Calculated properties

With SCAN, we obtain for Li at the Mg position (site 3 of 5) in monoclinic ordered Mg0.875Zn0.125O in P2/m (14.3% Li) a net spin moment of the cell of 1 μB and a largest spin moment on one atom of 0.194 μB.
With DFT-r2SCAN, we obtain for a neutral vacant Mg site in orthorhombic ordered Mg0.25Zn0.75O in Pmm2 (under -1% of biaxial strain in the (001) plane, 32-atom cell) a net spin moment of the cell of 2 μB and a largest spin moment on one atom of 0.286 μB.
Calculations on a neutral vacant B site in hexagonal BP in P63/mmc (48-atom cell) with DFT (LDA) (remark: doubtful: the moment doesn't fit the electron count, so bands are partly filled on this k-mesh) yield a net spin moment of the cell of 2.243 μB and a largest spin moment on one atom of 0.233 μB.
Calculations on a neutral P vacancy (site 5 of 8) in In2GaAlP4 in Cm (32-atom cell) with DFT (LDA) (remark: doubtful) yield a net spin moment of the cell of 0.002 μB and a largest spin moment on one atom of 0.000 μB.